DFT results

Crystal  Case  Theory  Remark  Result
gaseous Sn(OMe)3  name: trimethoxotin  binary-encounter-Bethe (BEB) theory on Hartree-Fock orbitals with an ωB97M-V threshold  not checked against measurements  total electron-impact ionization cross section at 10 eV 0.135 Å²; total electron-impact ionization cross section at 12 eV 0.371 Å²; total electron-impact ionization cross section at 15 eV 1.65 Å²; total electron-impact ionization cross section at 20 eV 4.73 Å²; total electron-impact ionization cross section at 30 eV 9.93 Å²; total electron-impact ionization cross section at 50 eV 14.6 Å²
amorphous Si3N4 with 4.3 NH2 and 4.3 NH per nm²  (cyclopentadienyl)tris(dimethylamido)hafnium adsorbed on a full inhibitor layer of hexafluoroacetylacetone (enol) (bound by Hhfac + NH2* → C5HO2F6* + NH3; 1.7 per nm²), less one molecule per cell,, 1.16 nm² cell  optB88-vdW//r2SCAN+rVV10  not checked against measurements; one patch of a glass that a learned potential made; the slab has a lower form  molecular adsorption energy (negative if bound) -1.40 eV